crystal & space group & case & method & remark & result \\
\hline
Ti₂Ge & R3̄m & - & GGA-PBE & - & formation energy -0.13 eV/atom \\
TaGaBa₂O₆ & Fm3̄m & - & GW (G₀W₀@PBE) & - & calculated smallest direct gap 5.402 eV \\
ReBaO₃ & Pm3̄m & +0.5% equibiaxial strain in (111) & GGA-PBE & - & volume 13.3 Å³/atom \\
SnPbBa₂O₆ & P4/mmm & - & GGA-PBEsol & - & volume 15.0 Å³/atom \\
NbMoSe2Te2 & - & sheet & GGA-PBEsol & - & density of states within about 0.2 eV of the Fermi level 0.473 states/eV per atom \\
Co₇Ti₄Ge₆ & Im3̄m & [111] axis strained uniaxially by +1% & GGA-PBEsol & doubtful & density of states within about 0.4 eV of the Fermi level 0.621 states/eV per atom \\
ordered Zr₀.₅Ti₀.₅O₂ & Pmn2₁ & -1% equibiaxial strain in (001) & PET-OMat-S (machine-learned potential) & - & volume 11.8 Å³/atom \\
alpha-WO₃ & P4/nmm & -1.6% equibiaxial strain in (001) & WC & - & energy relative to the unstrained cell 10.25 meV/atom; mean in-plane stress, positive in tension -7.372 GPa \\
CsPbClBr2 & P4/mmm & - & LDA & - & mean electron effective mass 0.17 m_e \\
ReMo₂WS₈ & P6̄m2 & -1.2% equibiaxial strain in (0001) & PBE+D3(BJ) & - & strain normal to the (0001) plane 0.687 % \\
HS & F4̄3m & - & rev-vdW-DF2 & - & volume 10.6 Å³/atom \\
La₅N₄As & C2/m & - & PBE+D3 & - & density of states within about 0.2 eV of the Fermi level 0.124 states/eV per atom \\
NbCrTe₄ & - & sheet & GGA-PBE & - & mean distance to the nearest neighbour 2.729 Å; height between the outermost atoms 3.584 Å; lattice constant a 3.691 Å; lattice constant b 6.330 Å; mean distance from the Te site to its 3 nearest neighbours 2.759 Å \\
Ga₃Cd₅ & Pmmm & +2% equibiaxial strain in (010) & GGA-PBEsol & - & volume 20.5 Å³/atom \\
Cu₂CsI₃ & Cmcm & - & HSE & - & calculated smallest direct gap 3.503 eV \\
AlGaInP₃ & P3m1 & - & GGA-PBEsol & - & elastic constant C13 41.87 GPa; elastic constant C33 154.0 GPa; elastic constant C44 36.15 GPa \\
RuTiO₃ & Cc & - & r²SCAN & - & volume 10.3 Å³/atom \\
InCu₃Sr₂O₇ & Pmmm & - & r²SCAN & - & density of states within about 0.4 eV of the Fermi level 0.226 states/eV per atom \\
ordered Cs₀.₆K₀.₄Cl & P4/mmm & - & GGA-PBE & - & mean electron effective mass 0.38 m_e \\
Bi2CoAlO6 & R3 & - & r²SCAN & - & formation energy -1.77 eV/atom \\
ZrGe₂N₄ & R3m & [0001] axis strained uniaxially by +1.5% & WC & - & mean electron effective mass 0.13 m_e \\
ordered W₀.₅Mo₀.₅S₁.₅Se₀.₅ & P3m1 & -1.5% (0001) biaxial strain, out-of-plane dimension fixed & GFN1-xTB (tight binding) & doubtful: it relaxed to a cell whose proportions differ from the given one's by over 8% & energy relative to the unstrained cell 5.290 meV/atom; mean in-plane stress, positive in tension -3.283 GPa \\
CdYKN₂ & P4̄m2 & - & GGA-PBEsol & - & calculated band gap 0.15 eV \\
Ge₂Si₃C₃Sn₂ & P3m1 & - & GGA-PBE & - & volume 17.2 Å³/atom \\